compound; system; theory; remark; result
gaseous LaCl3(py); name: trichloro(pyridine)lanthanum; binary-encounter-Bethe (BEB) theory on Hartree-Fock orbitals with an ωB97M-V threshold; not checked against measurements; "peak electron-impact total ionization cross section (TICS) 25.8 Å²; electron ionization (EI) cross-section peak energy 72 eV"
gaseous CHF2CF2; name: 1,1,2,2-tetrafluoroethyl radical; binary-encounter-Bethe (BEB) theory on G0W0 levels//ωB97X-D3(BJ); this method missed its lab check; peak electron-impact total ionization cross section (TICS) 8.16 Å²
gaseous MeNH2; name: methylamine; binary-encounter-Bethe (BEB) theory on G0W0 levels//ωB97X-D3(BJ); this method missed its lab check; peak electron-impact total ionization cross section (TICS) 6.03 Å²
gaseous AlH2(SMe); name: dihydrido(methanethiolato)aluminium; binary-encounter-Bethe (BEB) theory on G0W0 levels//ωB97X-D3(BJ); this method missed its lab check; peak electron-impact total ionization cross section (TICS) 11.3 Å²
gaseous Ta(SiH3)F4; name: tetrafluoro(silyl)tantalum; binary-encounter-Bethe (BEB) theory on G0W0 levels//ωB97X-D3(BJ); not checked against measurements; "peak electron-impact total ionization cross section (TICS) 12.8 Å²; electron ionization (EI) cross-section peak energy 91 eV"
gaseous SnCl2Br2; name: dibromodichlorotin; binary-encounter-Bethe (BEB) theory on Hartree-Fock orbitals with an ωB97M-V threshold; this method missed its lab check; peak electron-impact total ionization cross section (TICS) 16.3 Å²
gaseous HfEt(NMe2)3; name: tris(dimethylamido)(ethyl)hafnium; binary-encounter-Bethe (BEB) theory on G0W0 levels//ωB97X-D3(BJ); not checked against measurements; "peak electron-impact total ionization cross section (TICS) 38.2 Å²; electron ionization (EI) cross-section peak energy 71 eV"
gaseous InHBr2; name: dibromohydridoindium; binary-encounter-Bethe (BEB) theory on G0W0 levels//ωB97X-D3(BJ); this method missed its lab check; peak electron-impact total ionization cross section (TICS) 13.0 Å²
gaseous SiMe2(OMe)2; name: dimethoxydimethylsilane; binary-encounter-Bethe (BEB) theory on Hartree-Fock orbitals with an ωB97M-V threshold; this method missed its lab check; peak electron-impact total ionization cross section (TICS) 16.8 Å²
gaseous SiH2(NMe2); name: (dimethylamido)dihydridosilicon; binary-encounter-Bethe (BEB) theory on G0W0 levels//ωB97X-D3(BJ); this method missed its lab check; peak electron-impact total ionization cross section (TICS) 12.9 Å²
gaseous InF3(PMe3); name: trifluoro(trimethylphosphine)indium; binary-encounter-Bethe (BEB) theory on G0W0 levels//ωB97X-D3(BJ); this method missed its lab check; peak electron-impact total ionization cross section (TICS) 19.5 Å²
gaseous ICl3; name: iodine trichloride; binary-encounter-Bethe (BEB) theory on Hartree-Fock orbitals with an ωB97M-V threshold; this method missed its lab check; peak electron-impact total ionization cross section (TICS) 13.7 Å²
gaseous AlH3(SMe2); name: (dimethyl sulfide)trihydridoaluminium; binary-encounter-Bethe (BEB) theory on Hartree-Fock orbitals with an ωB97M-V threshold; this method missed its lab check; peak electron-impact total ionization cross section (TICS) 13.7 Å²
gaseous Ag(CO); name: carbonylsilver; binary-encounter-Bethe (BEB) theory on G0W0 levels//ωB97X-D3(BJ); not checked against measurements; "peak electron-impact total ionization cross section (TICS) 9.18 Å²; electron ionization (EI) cross-section peak energy 81 eV"
gaseous AsMe2; name: dimethylarsenic; binary-encounter-Bethe (BEB) theory on Hartree-Fock orbitals with an ωB97M-V threshold; this method missed its lab check; peak electron-impact total ionization cross section (TICS) 10.2 Å²
gaseous Mo(CO)(N2); name: carbonyl(dinitrogen)molybdenum; binary-encounter-Bethe (BEB) theory on G0W0 levels//ωB97X-D3(BJ); "not checked against measurements; a ground state's spin is unsure"; "peak electron-impact total ionization cross section (TICS) 13.8 Å²; electron ionization (EI) cross-section peak energy 73 eV"
gaseous GaCl2(NHtBu); name: (tert-butylamido)dichlorogallium; binary-encounter-Bethe (BEB) theory on G0W0 levels//ωB97X-D3(BJ); this method missed its lab check; peak electron-impact total ionization cross section (TICS) 23.0 Å²
gaseous Pt(acac)2; name: bis(acetylacetonato)platinum; binary-encounter-Bethe (BEB) theory on G0W0 levels//ωB97X-D3(BJ); not checked against measurements; "peak electron-impact total ionization cross section (TICS) 40.2 Å²; electron ionization (EI) cross-section peak energy 78 eV"
gaseous SnH2Me2; name: dihydridodimethyltin; binary-encounter-Bethe (BEB) theory on Hartree-Fock orbitals with an ωB97M-V threshold; this method missed its lab check; peak electron-impact total ionization cross section (TICS) 10.7 Å²
gaseous V(OiPr)3; name: triisopropoxovanadium; binary-encounter-Bethe (BEB) theory on G0W0 levels//ωB97X-D3(BJ); not checked against measurements; "peak electron-impact total ionization cross section (TICS) 36.1 Å²; electron ionization (EI) cross-section peak energy 78 eV"
gaseous Ni(allyl); name: (allyl)nickel; binary-encounter-Bethe (BEB) theory on G0W0 levels//ωB97X-D3(BJ); not checked against measurements; "peak electron-impact total ionization cross section (TICS) 13.4 Å²; electron ionization (EI) cross-section peak energy 82 eV"
gaseous AlBr3; name: aluminium tribromide; binary-encounter-Bethe (BEB) theory on Hartree-Fock orbitals with an ωB97M-V threshold; this method missed its lab check; peak electron-impact total ionization cross section (TICS) 13.9 Å²
gaseous SiMe3(OiPr); name: isopropoxytrimethylsilane; binary-encounter-Bethe (BEB) theory on G0W0 levels//ωB97X-D3(BJ); this method missed its lab check; peak electron-impact total ionization cross section (TICS) 23.3 Å²
gaseous Si(GeH3)F3; name: trifluoro(germyl)silane; binary-encounter-Bethe (BEB) theory on G0W0 levels//ωB97X-D3(BJ); this method missed its lab check; peak electron-impact total ionization cross section (TICS) 9.86 Å²
gaseous YH(OiPr)2; name: hydridodiisopropoxoyttrium; binary-encounter-Bethe (BEB) theory on Hartree-Fock orbitals with an ωB97M-V threshold; not checked against measurements; "peak electron-impact total ionization cross section (TICS) 23.2 Å²; electron ionization (EI) cross-section peak energy 78 eV"
gaseous GaMe3; name: trimethylgallium (TMGa); binary-encounter-Bethe (BEB) theory on G0W0 levels//ωB97X-D3(BJ); this method missed its lab check; peak electron-impact total ionization cross section (TICS) 13.2 Å²
gaseous ZrCl3(NiPr2); name: trichloro(diisopropylamido)zirconium; binary-encounter-Bethe (BEB) theory on Hartree-Fock orbitals with an ωB97M-V threshold; not checked against measurements; "peak electron-impact total ionization cross section (TICS) 29.5 Å²; electron ionization (EI) cross-section peak energy 76 eV"
gaseous CoCl(tmeda); name: chloro(tetramethylethylenediamine)cobalt; binary-encounter-Bethe (BEB) theory on G0W0 levels//ωB97X-D3(BJ); not checked against measurements; "peak electron-impact total ionization cross section (TICS) 31.3 Å²; electron ionization (EI) cross-section peak energy 79 eV"
gaseous YI3; name: yttrium triiodide; binary-encounter-Bethe (BEB) theory on G0W0 levels//ωB97X-D3(BJ); not checked against measurements; "peak electron-impact total ionization cross section (TICS) 21.2 Å²; electron ionization (EI) cross-section peak energy 53 eV"
gaseous SiMe3(dmp); name: (3-dimethylaminopropyl)trimethylsilane; binary-encounter-Bethe (BEB) theory on Hartree-Fock orbitals with an ωB97M-V threshold; this method missed its lab check; peak electron-impact total ionization cross section (TICS) 27.4 Å²
gaseous TaMe2; name: dimethyltantalum; binary-encounter-Bethe (BEB) theory on G0W0 levels//ωB97X-D3(BJ); not checked against measurements; "peak electron-impact total ionization cross section (TICS) 14.0 Å²; electron ionization (EI) cross-section peak energy 60 eV"